First-principles data

ZrPt6Zn5 (C2/m), neutral Pt vacancy (next to 4 Pt, 7 Zn and 1 Zr), 36-atom cell, from the pure elements by DFT-PBEsol => E_form 1.86 eV